{"formula": "Rb4RuO4", "sg": "C2/m", "xc": "r2SCAN", "mean distance from the Ru site to its 4 nearest neighbours [Å]": 1.895}